Simulation summary

Q: What does r2SCAN meta-GGA give for the (102) surface of lanthanum palladium silicide (La2Pd5Si2) (space group P4/mmm)?
A: The surface energy is 1.32 J m⁻².

Task: estimate the r2SCAN meta-GGA result for the (112) surface of strontium palladium arsenide (SrPd2As2) (space group P4/nmm).
Answer: surface energy 0.70 J m⁻²

Q: What does r2SCAN meta-GGA give for the (110) surface of strontium cobalt aluminum oxide (Sr2CoAlO5) (space group Ima2) (remark: may be polar)?
A: The surface energy is 1.26 J m⁻².

Task: estimate the r2SCAN meta-GGA result for the (20-1) surface of calcium titanium technetium oxide (Ca15Ti15Tc2O48) (space group P1).
Answer: surface energy 1.18 J m⁻²

Q: What does r2SCAN+D4 give for the (11-2) surface of I2 Nb1 S2 (space group C2/m)?
A: The surface energy is 0.20 J m⁻².

Q: What does r2SCAN meta-GGA give for the (105) surface of Ge1 S6 Zn4 (space group I-42d) (remark: may be polar)?
A: The surface energy is 0.62 J m⁻².

Q: What does r2SCAN meta-GGA give for the (100) surface of Sc3C2 (space group C2/m)?
A: The surface energy is 1.08 J m⁻².

Q: What does r2SCAN+rVV10 give for the (114) surface of cadmium zinc tin nitride (CdZn2Sn3N6) (space group I-42d) (remark: may be polar)?
A: The surface energy is 1.90 J m⁻².

Task: estimate the r2SCAN+rVV10 result for the (10-11) surface of La2Th intermetallic (space group P6/mmm).
Answer: surface energy 1.04 J m⁻²

Task: estimate the r2SCAN+U+rVV10 result for the (111) surface of copper oxide (Cu2O) (space group Cccm) (remark: may be polar).
Answer: surface energy 1.11 J m⁻²

Q: What does r2SCAN+rVV10 give for the (100) surface of Zn4Sb2Te3 (space group I41/amd)?
A: The surface energy is 0.49 J m⁻².

Task: estimate the r2SCAN meta-GGA result for the (10-1) surface of vanadium sulfide (V2S3) (space group P21/m).
Answer: surface energy 0.27 J m⁻²

Q: What does r2SCAN+rVV10 give for the (10-1) surface of B1 F7 Pb2 (space group P-1) (remark: perhaps lowered by a distortion)?
A: The surface energy is 0.29 J m⁻².

Task: estimate the r2SCAN+rVV10 result for the (211) surface of zinc indium gallium sulfide (Zn5In4Ga4S17) (space group I-4) (remark: may be polar).
Answer: surface energy 0.73 J m⁻²

Q: What does r2SCAN+rVV10 give for the (310) surface of SrBeI4 (space group I41/amd)?
A: The surface energy is 0.19 J m⁻².

Task: estimate the r2SCAN meta-GGA result for the (20-21) surface of Cr2AlC MAX phase (space group P63/mmc).
Answer: surface energy 2.05 J m⁻²